DFT results

PBEsol predicts that randomly distributed Re_W substitutional defects in tungsten (Im$\bar{3}$m) (c = 25.0/100 per lattice site) has a shortest distance from Re to the nearest Re of 2.66 Å, a shortest distance from Re to the nearest W of 2.61 Å and a shortest distance from W to the nearest W of 2.65 Å.